Formula, Symmetry, Theory, Density [g/cm³]
TbInTa2O8, "P2, no. 3", DFT-PBEsol, 8.54